Simulation summary

corundum (aluminum(III) oxide), Fe at an interstitial site (Fe_{i}), +3 charge state with 1 unpaired e⁻ by GGA-PBEsol (remark: sensitive to a small gap between the defect's levels) => on-site force constant of Fe (softest direction) 36.2 eV/Å², on-site force constant of Fe (intermediate direction) 37.2 eV/Å², on-site force constant of Fe (stiffest direction) 43.4 eV/Å²
ferroelectric orthorhombic hafnium(IV) oxide, La at the Hf position (La_{Hf}), charge +1, spin 1, about C1 symmetry, nucleus: La with 8 O at 2.28 to 3.03 Å, part of the defect, 4.7 Å from the atom with the most spin by HSE06 hybrid DFT (remark: a lower, rearranged state exists; the defect's images may have set the spin's place; the electron may be partly the host's own; the isotropic part lacks core polarization) => principal ¹³⁹La hyperfine value (smallest in size) 34.5 MHz, principal ¹³⁹La hyperfine value (middle in size) 61.5 MHz, principal ¹³⁹La hyperfine value (largest in size) 115 MHz
AlN (aluminium nitride), Ca at the Al position (Ca_{Al}), charge 0, spin 1/2, about Cs symmetry, nucleus: Al with 4 N at 1.86 to 1.90 Å, 1.9 Å from the atom with the most spin, mean of 2 alike by DD-PBE0 on HSE06 geometries => quadrupole coupling eQVzz/h of ²⁷Al 6.26 MHz, net spin on the atom (in its Voronoi cell) -0.005 electrons
α-quartz silicon(IV) oxide, Ga–Zr defect pair (Ga_{Si}–Zr_{Si}), spin magnetic moments of 2 and 1 μB in charge states +1 and 0, respectively, metastable in charge state +1 by HISS (remark: the same atoms are lower as another defect; this method missed its lab check) => transition level above valence band (+1/0) 0.70 eV, transition level below conduction band (+1/0) 8.27 eV